Relaxed structures from a DFT study of the reaction O-H* + Ta(NtBu)(NEtMe)3 → O-Ta(NtBu)(NEtMe)2* + HNEtMe (first ligand exchange) on α-cristobalite SiO2(101) with 4.9 single silanols per nm²

They can include metastable forms, forms that only their symmetry keeps from distorting, and reference structures, such as a clean host or a free molecule. Many lattices were held, and may come from another functional. Learned potentials proposed many of the starting structures, and made any amorphous part.

A slab (10 C, 40 H, 3 N, 64 O, 32 Si and 1 Ta atoms), relaxed in r2SCAN+rVV10 with the first 40 atoms held:
150
Lattice="12.8567 0 0 -2.0524 12.6918 0 0 0 30" pbc="T T F"
H 7.08 2.814 6
H 3.353 5.987 6
H -0.375 9.16 6
H 8.755 12.333 6
H 1.73 0.184 6.474
H 10.859 3.357 6.474
H 7.132 6.53 6.474
H 3.405 9.703 6.474
O 5.86 1.102 7.332
O 2.133 4.275 7.332
O 11.262 7.448 7.332
O 7.535 10.621 7.332
Si 6.589 2.542 7.355
Si 2.862 5.715 7.355
Si -0.866 8.888 7.355
Si 8.264 12.061 7.355
Si 2.254 0.295 7.843
O 9.267 0.518 7.774
Si 11.383 3.467 7.843
O 5.539 3.691 7.774
Si 7.656 6.64 7.843
O 1.812 6.864 7.774
Si 3.929 9.813 7.843
O 10.941 10.037 7.774
O 0 2.816 7.898
O 9.129 5.989 7.898
O 5.402 9.162 7.898
O 1.675 12.335 7.898
Si 5.232 0.017 8.345
O 2.383 1.84 8.29
Si 1.505 3.19 8.345
O 11.512 5.013 8.29
Si 10.634 6.363 8.345
O 7.785 8.186 8.29
Si 6.907 9.536 8.345
O 4.058 11.358 8.29
O 7.806 2.577 8.414
O 4.078 5.75 8.414
O 0.351 8.923 8.414
O 9.481 12.096 8.414
Si 10.776 11.238 8.849
Si 9.108 1.719 8.855
O 10.408 2.678 8.865
Si 5.379 4.893 8.854
O 6.682 5.848 8.865
Si 1.651 8.066 8.852
O 2.955 9.019 8.866
O -0.774 12.189 8.868
O 5.237 0.654 9.833
O 1.518 3.837 9.818
O 10.665 7 9.825
O 6.942 10.171 9.824
O 10.532 10.655 10.335
O 8.941 1.151 10.36
O 5.189 4.335 10.36
O 1.455 7.492 10.351
O 0.098 2.135 11.237
O 9.204 5.318 11.22
O 5.473 8.5 11.224
O 1.738 11.676 11.227
Si 4.589 0.396 11.293
Si 0.857 3.568 11.258
Si 9.984 6.738 11.257
Si 6.262 9.918 11.258
O -0.185 4.759 11.596
O 8.955 7.936 11.588
O 5.243 11.122 11.583
O 3.587 1.608 11.672
Si 9.403 1.353 11.902
Si 5.657 4.541 11.898
Si 1.919 7.7 11.889
Si 11.046 10.832 11.858
O -0.343 10.189 12.018
O 7.129 3.931 12.148
O 3.393 7.092 12.136
O 10.88 0.759 12.172
O 9.503 2.919 12.295
O 5.774 6.106 12.294
O 2.027 9.258 12.29
Si 1.18 10.638 12.346
O -1.675 12.39 12.264
O 5.763 0.381 12.406
Si 12.441 1.1 12.384
O 2.021 3.613 12.371
Si 8.677 4.301 12.376
O 11.134 6.754 12.398
Si 4.936 7.482 12.372
O 7.418 9.924 12.392
Si -0.398 5.889 12.739
Si 8.735 9.053 12.742
O 8.348 0.558 12.829
Si 3.334 2.759 12.791
O 4.608 3.761 12.848
O 0.871 6.888 12.823
O 10.011 10.047 12.832
Si 5.042 12.225 12.758
O -0.139 1.77 13.847
O 8.908 5.025 13.826
O 5.132 8.205 13.828
O 1.319 11.332 13.778
H 0.79 1.763 14.139
O 2.927 2.153 14.23
H 9.816 4.976 14.161
O -0.733 5.171 14.166
H 8.679 7.391 14.236
H 6.041 8.209 14.165
O 8.409 8.316 14.159
H 4.842 10.504 14.157
O 4.876 11.47 14.187
H -0.353 4.296 14.313
H 5.846 2.47 14.643
H 3.536 1.607 14.805
H 6.96 1.182 15.147
H 0.751 8.374 15.102
H -0.974 10.436 15.229
H 10.664 11.713 15.187
C 6.363 2.027 15.496
Ta 1.419 11.814 15.658
C -1.421 11.249 15.816
H 7.045 2.78 15.905
H 2.148 7.609 15.856
N 4.427 0.611 16.022
C 1.155 8.019 16.055
N -0.414 12.233 16.202
H 4.036 3.266 16.334
H 0.518 7.202 16.406
H 3.821 9.055 16.437
H 0.14 0.974 16.472
C 5.376 1.562 16.572
H 4.113 10.793 16.551
N 2.087 10.25 16.665
H 10.945 10.789 16.684
H 1.787 1.523 16.806
C 1.096 0.685 16.931
C 3.492 9.98 16.928
C 4.602 2.767 17.124
C 1.205 9.154 17.072
H 0.195 9.549 17.231
H 6.76 0.073 17.326
H 5.293 3.492 17.563
C 6.153 0.895 17.711
H 3.903 2.442 17.901
H 1.541 8.777 18.05
H 3.675 9.877 18.008
H 6.82 1.617 18.192
C 0.902 0.395 18.413
H 5.464 0.499 18.462
H -1.832 12.248 18.574
H 1.861 0.149 18.878
H 0.484 1.267 18.923

A slab (10 C, 40 H, 3 N, 64 O, 32 Si and 1 Ta atoms), relaxed in r2SCAN+rVV10 with the first 40 atoms held:
150
Lattice="12.8567 0 0 -2.0524 12.6918 0 0 0 30" pbc="T T F"
H 7.08 2.814 6
H 3.353 5.987 6
H -0.375 9.16 6
H 8.755 12.333 6
H 1.73 0.184 6.474
H 10.859 3.357 6.474
H 7.132 6.53 6.474
H 3.405 9.703 6.474
O 5.86 1.102 7.332
O 2.133 4.275 7.332
O 11.262 7.448 7.332
O 7.535 10.621 7.332
Si 6.589 2.542 7.355
Si 2.862 5.715 7.355
Si -0.866 8.888 7.355
Si 8.264 12.061 7.355
Si 2.254 0.295 7.843
O 9.267 0.518 7.774
Si 11.383 3.467 7.843
O 5.539 3.691 7.774
Si 7.656 6.64 7.843
O 1.812 6.864 7.774
Si 3.929 9.813 7.843
O 10.941 10.037 7.774
O 0 2.816 7.898
O 9.129 5.989 7.898
O 5.402 9.162 7.898
O 1.675 12.335 7.898
Si 5.232 0.017 8.345
O 2.383 1.84 8.29
Si 1.505 3.19 8.345
O 11.512 5.013 8.29
Si 10.634 6.363 8.345
O 7.785 8.186 8.29
Si 6.907 9.536 8.345
O 4.058 11.358 8.29
O 7.806 2.577 8.414
O 4.078 5.75 8.414
O 0.351 8.923 8.414
O 9.481 12.096 8.414
Si 10.775 11.238 8.847
Si 9.108 1.719 8.855
O 10.408 2.677 8.864
Si 5.379 4.892 8.854
O 6.682 5.847 8.866
Si 1.651 8.066 8.852
O 2.955 9.018 8.867
O -0.775 12.188 8.868
O 5.258 0.67 9.825
O 1.522 3.821 9.827
O 10.672 6.999 9.826
O 6.934 10.165 9.828
O 1.452 7.487 10.349
O 10.515 10.655 10.33
O 8.939 1.151 10.359
O 5.186 4.329 10.358
O 1.76 11.655 11.142
O 9.22 5.302 11.21
O 5.497 8.479 11.245
Si 4.602 0.377 11.272
O 0.098 2.123 11.253
Si 0.871 3.549 11.273
Si 9.995 6.724 11.257
Si 6.276 9.903 11.272
O -0.154 4.752 11.621
O 8.96 7.915 11.595
O 5.25 11.097 11.615
O 3.584 1.57 11.667
Si 11.05 10.819 11.846
Si 9.406 1.347 11.9
Si 5.662 4.519 11.896
Si 1.925 7.701 11.883
O -0.332 10.178 11.959
O 7.14 3.916 12.129
O 3.395 7.085 12.128
O 10.879 0.739 12.163
O 9.518 2.911 12.297
O 5.768 6.079 12.308
O 2.041 9.264 12.271
Si 1.187 10.641 12.274
O -1.671 12.372 12.267
O 5.758 0.347 12.402
Si 12.438 1.079 12.392
O 2.035 3.575 12.389
Si 8.686 4.29 12.367
O 11.145 6.739 12.397
Si 4.939 7.462 12.383
O 7.444 9.916 12.392
Si 8.752 9.036 12.747
O 8.343 0.565 12.828
Si 3.35 2.718 12.791
O 4.626 3.717 12.841
Si -0.38 5.89 12.751
O 0.877 6.907 12.834
O 10.039 10.017 12.83
Si 5.051 12.217 12.775
O 1.319 11.389 13.679
O 8.902 5.021 13.815
O 5.109 8.172 13.846
O -0.158 1.74 13.86
H 0.759 1.695 14.18
O 2.962 2.104 14.238
H 9.802 4.966 14.169
O -0.704 5.189 14.188
H 8.676 7.371 14.235
H 6.017 8.225 14.18
O 8.43 8.303 14.166
H 4.7 10.572 14.244
O 4.923 11.511 14.229
H -0.328 4.313 14.341
H 3.556 1.521 14.766
H 5.63 2.508 14.844
H 0.939 9.032 15.007
H 6.836 1.248 15.183
H 2.425 8.155 15.281
H -0.972 10.117 15.309
H 10.623 11.342 15.4
C 6.206 2.018 15.632
Ta 1.462 11.627 15.596
C 1.66 8.759 15.794
C -1.384 10.909 15.945
N 4.431 0.388 16.118
H 6.857 2.772 16.086
N -0.384 11.931 16.231
N 2.294 9.98 16.302
H 0.456 7.066 16.37
H 0.146 0.614 16.632
H 3.789 2.966 16.61
C 5.297 1.395 16.698
H 4.124 9.023 16.691
C 0.945 7.921 16.844
H 1.789 1.215 16.869
H 11.088 10.428 16.855
C 1.141 0.348 17.022
C 3.426 9.723 17.172
H 4.782 12.69 17.302
C 4.43 2.48 17.351
H 0.187 8.515 17.361
H 3.954 10.652 17.378
H 1.644 7.534 17.589
C 6.173 0.733 17.767
H 5.062 3.246 17.811
H 3.795 2.042 18.127
H 3.119 9.284 18.13
H 6.792 1.481 18.272
C 1.051 0.036 18.51
H 5.552 0.232 18.514
H -1.647 11.869 18.705
H -0.006 12.505 18.908
H 0.644 0.891 19.058

A slab (10 C, 40 H, 3 N, 64 O, 32 Si and 1 Ta atoms), relaxed in r2SCAN+rVV10 with the first 40 atoms held:
150
Lattice="12.8567 0 0 -2.0524 12.6918 0 0 0 30" pbc="T T F"
H 7.08 2.814 6
H 3.353 5.987 6
H -0.375 9.16 6
H 8.755 12.333 6
H 1.73 0.184 6.474
H 10.859 3.357 6.474
H 7.132 6.53 6.474
H 3.405 9.703 6.474
O 5.86 1.102 7.332
O 2.133 4.275 7.332
O 11.262 7.448 7.332
O 7.535 10.621 7.332
Si 6.589 2.542 7.355
Si 2.862 5.715 7.355
Si -0.866 8.888 7.355
Si 8.264 12.061 7.355
Si 2.254 0.295 7.843
O 9.267 0.518 7.774
Si 11.383 3.467 7.843
O 5.539 3.691 7.774
Si 7.656 6.64 7.843
O 1.812 6.864 7.774
Si 3.929 9.813 7.843
O 10.941 10.037 7.774
O 0 2.816 7.898
O 9.129 5.989 7.898
O 5.402 9.162 7.898
O 1.675 12.335 7.898
Si 5.232 0.017 8.345
O 2.383 1.84 8.29
Si 1.505 3.19 8.345
O 11.512 5.013 8.29
Si 10.634 6.363 8.345
O 7.785 8.186 8.29
Si 6.907 9.536 8.345
O 4.058 11.358 8.29
O 7.806 2.577 8.414
O 4.078 5.75 8.414
O 0.351 8.923 8.414
O 9.481 12.096 8.414
Si 10.776 11.238 8.848
Si 9.108 1.719 8.855
O 10.408 2.678 8.865
Si 5.379 4.893 8.854
O 6.682 5.848 8.866
Si 1.65 8.065 8.852
O 2.955 9.018 8.867
O -0.775 12.189 8.868
O 5.254 0.668 9.826
O 1.521 3.824 9.825
O 10.668 7 9.825
O 6.934 10.168 9.827
O 1.451 7.487 10.349
O 10.526 10.654 10.332
O 8.94 1.15 10.359
O 5.189 4.332 10.359
O 9.215 5.31 11.217
O 5.489 8.487 11.242
O 1.752 11.664 11.162
Si 4.597 0.385 11.275
O 0.091 2.133 11.255
Si 0.864 3.559 11.269
Si 9.991 6.732 11.257
Si 6.27 9.909 11.269
O -0.16 4.764 11.611
O 8.958 7.926 11.593
O 5.245 11.105 11.608
O 3.584 1.585 11.662
Si 9.404 1.349 11.901
Si 5.662 4.528 11.896
Si 1.923 7.699 11.884
Si 11.051 10.826 11.851
O -0.332 10.186 11.987
O 7.137 3.922 12.137
O 3.394 7.084 12.127
O 10.877 0.744 12.168
O 9.513 2.914 12.294
O 5.771 6.089 12.304
O 2.041 9.262 12.271
Si 1.192 10.641 12.293
O -1.671 12.382 12.262
O 5.756 0.36 12.402
Si 12.436 1.087 12.393
O 2.028 3.587 12.385
Si 8.685 4.294 12.372
O 11.142 6.752 12.396
Si 4.936 7.469 12.381
O 7.436 9.922 12.393
Si -0.387 5.896 12.747
Si 8.747 9.046 12.746
O 8.342 0.564 12.828
Si 3.345 2.733 12.786
O 4.62 3.732 12.841
O 0.875 6.906 12.834
O 10.03 10.031 12.83
Si 5.045 12.222 12.77
O 1.344 11.37 13.706
O 8.907 5.019 13.822
O 5.108 8.181 13.843
O -0.154 1.742 13.863
H 0.766 1.707 14.173
O 2.957 2.116 14.231
H 9.812 4.971 14.165
O -0.724 5.187 14.177
H 8.681 7.384 14.24
H 6.016 8.229 14.177
O 8.424 8.313 14.165
H 4.715 10.559 14.225
O 4.902 11.507 14.22
H -0.329 4.323 14.344
H 5.764 2.463 14.686
H 3.572 1.567 14.775
H 6.959 1.243 15.167
H -0.89 10.264 15.221
H 0.909 8.962 15.377
H 10.705 11.481 15.381
C 6.319 2.049 15.53
H 2.442 8.132 15.625
Ta 1.541 11.715 15.604
H 6.96 2.841 15.93
C -1.302 11.018 15.902
N 4.506 0.491 16.096
C 1.734 8.832 16.088
N -0.301 12.026 16.238
H 3.912 3.122 16.403
N 2.394 10.104 16.369
H 0.247 0.74 16.594
C 5.381 1.522 16.622
H 4.182 9.128 16.824
H -1.684 10.489 16.784
H 1.894 1.286 16.932
C 1.213 0.437 17.027
H 1.315 8.363 16.988
H 4.181 10.871 17.091
C 4.529 2.669 17.183
C 3.579 9.967 17.205
H 6.896 0.159 17.361
H 5.174 3.446 17.604
C 6.226 0.927 17.754
H 3.872 2.299 17.976
H 6.837 1.705 18.222
C 1.032 0.09 18.5
H 5.583 0.48 18.518
H -1.708 11.943 18.637
C 3.259 9.746 18.679
H 2.693 8.825 18.838
H -0.059 12.512 18.945
H 0.626 0.945 19.048
H 2.667 10.581 19.065
H 4.179 9.677 19.265

A slab (10 C, 40 H, 3 N, 64 O, 32 Si and 1 Ta atoms), relaxed in r2SCAN+rVV10 with the first 40 atoms held:
150
Lattice="12.8567 0 0 -2.0524 12.6918 0 0 0 30" pbc="T T F"
H 7.08 2.814 6
H 3.353 5.987 6
H -0.375 9.16 6
H 8.755 12.333 6
H 1.73 0.184 6.474
H 10.859 3.357 6.474
H 7.132 6.53 6.474
H 3.405 9.703 6.474
O 5.86 1.102 7.332
O 2.133 4.275 7.332
O 11.262 7.448 7.332
O 7.535 10.621 7.332
Si 6.589 2.542 7.355
Si 2.862 5.715 7.355
Si -0.866 8.888 7.355
Si 8.264 12.061 7.355
Si 2.254 0.294 7.843
O 9.266 0.518 7.774
Si 11.383 3.467 7.843
O 5.539 3.691 7.774
Si 7.656 6.64 7.843
O 1.812 6.864 7.774
Si 3.929 9.813 7.843
O 10.942 10.037 7.774
O 0 2.816 7.898
O 9.129 5.989 7.898
O 5.402 9.162 7.898
O 1.675 12.335 7.898
Si 5.232 0.017 8.345
O 2.383 1.84 8.29
Si 1.505 3.19 8.345
O 11.512 5.013 8.29
Si 10.634 6.363 8.345
O 7.785 8.186 8.29
Si 6.907 9.536 8.345
O 4.058 11.358 8.29
O 7.806 2.577 8.414
O 4.078 5.75 8.414
O 0.351 8.923 8.414
O 9.48 12.096 8.414
Si 9.107 1.721 8.851
O 10.409 2.677 8.864
Si 5.378 4.889 8.853
O 6.679 5.848 8.867
Si 1.652 8.069 8.86
O 2.958 9.018 8.866
Si 10.776 11.239 8.851
O -0.773 12.19 8.868
O 5.274 0.648 9.826
O 1.532 3.835 9.823
O 10.661 7.007 9.823
O 6.918 10.16 9.831
O 5.182 4.285 10.34
O 10.534 10.671 10.344
O 8.931 1.16 10.354
O 1.456 7.548 10.382
O 0.067 2.167 11.226
O 9.149 5.368 11.215
O 1.746 11.672 11.222
Si 4.592 0.393 11.26
Si 0.856 3.583 11.261
Si 9.964 6.768 11.252
O 5.44 8.551 11.3
Si 6.245 9.96 11.281
O 3.561 1.607 11.552
O -0.155 4.798 11.592
O 8.962 7.989 11.58
O 5.262 11.202 11.58
Si 9.395 1.398 11.888
Si 5.634 4.511 11.879
Si 1.899 7.745 11.932
Si 11.039 10.869 11.869
O -0.347 10.239 12.035
O 10.859 0.78 12.164
O 7.113 3.925 12.157
O 5.73 6.085 12.211
O 3.365 7.124 12.185
O 9.517 2.969 12.253
O -1.685 12.433 12.259
O 5.733 0.427 12.405
Si 12.413 1.133 12.375
O 2.01 3.583 12.396
Si 8.656 4.329 12.367
O 11.113 6.759 12.393
Si 4.923 7.47 12.398
O 2.001 9.296 12.388
O 7.416 9.97 12.4
Si 1.168 10.687 12.383
Si 3.329 2.7 12.724
Si -0.411 5.91 12.743
Si 8.731 9.097 12.742
O 8.328 0.647 12.833
O 4.585 3.718 12.828
O 10.006 10.089 12.845
Si 5.037 12.297 12.759
O 0.838 6.931 12.852
O -0.186 1.826 13.832
O 8.892 5.039 13.821
O 1.267 11.512 13.772
O 5.17 8.048 13.899
H 3.231 0.964 14.12
H 0.732 1.792 14.143
O 3.005 1.91 14.115
H 6.094 8.22 14.131
H 9.802 4.995 14.151
O -0.755 5.169 14.155
H 8.686 7.427 14.234
O 8.394 8.344 14.151
O 4.87 11.535 14.16
H -0.412 4.274 14.275
H 1.767 11.187 14.585
H 5.967 2.42 14.715
H 3.183 8.945 15.232
H 7.646 2.307 15.269
H 1.432 8.968 15.417
C 6.643 2.647 15.543
H 6.671 3.733 15.676
C 2.374 9.265 15.9
Ta 4.259 11.561 15.993
H 5.261 8.936 16.116
N 2.414 10.719 16.1
H 4.069 2.245 16.391
H 6.955 9.263 16.481
H 0.361 10.775 16.531
N 6.138 0.523 16.597
C 6.175 1.946 16.823
H 2.465 8.704 16.838
H 1.229 12.298 16.759
C 5.934 9.348 16.875
C 1.295 11.216 16.913
H 7.719 12.436 16.969
C 4.772 2.427 17.207
N 5.574 10.725 17.195
H 4.782 3.501 17.418
H 8.344 10.838 17.394
H 8.156 1.883 17.706
H 5.85 8.706 17.763
C 7.787 11.699 17.774
C 7.155 2.238 17.964
H 4.423 1.9 18.099
H 7.206 3.314 18.156
C 6.392 11.311 18.25
C 1.439 10.926 18.4
H 1.501 9.854 18.603
H 8.366 12.137 18.592
H 5.873 12.196 18.625
H 2.344 11.404 18.788
H 6.834 1.738 18.882
H 0.579 11.319 18.949
H 6.467 10.595 19.083

A slab (10 C, 40 H, 3 N, 64 O, 32 Si and 1 Ta atoms), relaxed in r2SCAN+rVV10 with the first 40 atoms held:
150
Lattice="12.8567 0 0 -2.0524 12.6918 0 0 0 30" pbc="T T F"
H 7.08 2.814 6
H 3.353 5.987 6
H -0.375 9.16 6
H 8.755 12.333 6
H 1.73 0.184 6.474
H 10.859 3.357 6.474
H 7.132 6.53 6.474
H 3.405 9.703 6.474
O 5.86 1.102 7.332
O 2.133 4.275 7.332
O 11.262 7.448 7.332
O 7.535 10.621 7.332
Si 6.589 2.542 7.355
Si 2.862 5.715 7.355
Si -0.866 8.888 7.355
Si 8.264 12.061 7.355
Si 2.254 0.294 7.843
O 9.266 0.518 7.774
Si 11.383 3.467 7.843
O 5.539 3.691 7.774
Si 7.656 6.64 7.843
O 1.812 6.864 7.774
Si 3.929 9.813 7.843
O 10.942 10.037 7.774
O 0 2.816 7.898
O 9.129 5.989 7.898
O 5.402 9.162 7.898
O 1.675 12.335 7.898
Si 5.232 0.017 8.345
O 2.383 1.84 8.29
Si 1.505 3.19 8.345
O 11.512 5.013 8.29
Si 10.634 6.363 8.345
O 7.785 8.186 8.29
Si 6.907 9.536 8.345
O 4.058 11.358 8.29
O 7.806 2.577 8.414
O 4.078 5.75 8.414
O 0.351 8.923 8.414
O 9.48 12.096 8.414
Si 9.107 1.721 8.849
O 10.409 2.678 8.864
Si 5.377 4.89 8.858
O 6.68 5.846 8.867
Si 1.65 8.068 8.861
O 2.958 9.016 8.865
Si 10.777 11.239 8.851
O -0.774 12.19 8.867
O 5.283 0.642 9.829
O 1.535 3.84 9.819
O 10.658 7.005 9.824
O 6.924 10.149 9.835
O 8.928 1.152 10.348
O 10.539 10.677 10.345
O 5.178 4.308 10.356
O 1.443 7.548 10.38
O 0.081 2.156 11.209
O 9.15 5.365 11.218
O 1.76 11.65 11.216
Si 4.605 0.371 11.262
Si 0.861 3.577 11.255
Si 9.967 6.765 11.256
O 5.467 8.523 11.314
Si 6.258 9.939 11.286
O 3.569 1.581 11.556
O -0.157 4.781 11.596
O 8.967 7.985 11.592
O 5.267 11.177 11.577
Si 9.398 1.391 11.878
Si 5.632 4.507 11.901
Si 1.896 7.732 11.927
Si 11.047 10.872 11.87
O -0.341 10.238 12.033
O 10.866 0.774 12.141
O 9.52 2.963 12.238
O 7.114 3.919 12.156
O 3.364 7.104 12.152
O 5.717 6.071 12.284
O -1.675 12.435 12.267
O 5.743 0.395 12.413
Si 12.417 1.133 12.363
O 2.022 3.576 12.383
Si 8.659 4.321 12.364
O 11.118 6.749 12.394
Si 4.911 7.466 12.419
O 2.001 9.279 12.394
O 7.426 9.964 12.407
Si 1.177 10.675 12.382
Si 3.329 2.679 12.72
Si -0.409 5.896 12.745
O 8.333 0.64 12.825
O 4.598 3.679 12.844
Si 8.743 9.095 12.754
O 10.014 10.093 12.844
Si 5.057 12.272 12.756
O 0.843 6.913 12.851
O -0.194 1.847 13.813
O 8.891 5.013 13.827
O 1.287 11.503 13.769
O 5.07 8.086 13.912
H 3.116 0.915 14.058
H 0.723 1.818 14.129
O 2.978 1.878 14.102
H 9.803 4.983 14.153
O -0.746 5.152 14.158
H 5.951 8.375 14.184
O 8.429 8.359 14.172
O 4.921 11.527 14.164
H -0.443 4.239 14.251
H 8.678 7.43 14.254
H 1.78 11.142 14.587
H 5.188 0.872 15.078
H 3.124 8.821 15.267
H 1.364 8.921 15.429
H 6.277 2.187 15.517
C 5.624 1.408 15.934
C 2.316 9.197 15.904
N 2.415 10.656 16.042
Ta 4.321 11.4 16.002
H 4.787 1.885 16.455
H 6.168 7.908 16.499
H 7.924 9.728 16.485
H 0.386 10.876 16.524
N 6.367 0.486 16.791
H 1.372 12.314 16.763
H 2.384 8.682 16.869
C 1.362 11.225 16.895
N 5.384 10.437 17.051
H 7.701 1.943 17.463
C 5.962 8.132 17.548
C 7.706 9.933 17.535
H 4.913 7.895 17.747
H 7.91 10.99 17.732
C 7.095 1.122 17.878
C 6.242 9.608 17.851
H 6.591 7.486 18.168
H 8.378 9.329 18.153
H 7.783 0.38 18.288
C 1.505 10.895 18.375
H 5.499 2.418 18.603
H 1.425 9.821 18.56
H 2.476 11.234 18.749
C 6.187 1.657 18.978
H 0.719 11.391 18.951
C 5.95 9.895 19.33
H 5.598 0.847 19.416
H 4.903 9.677 19.556
H 6.14 10.947 19.558
H 6.785 2.115 19.77
H 6.583 9.28 19.977
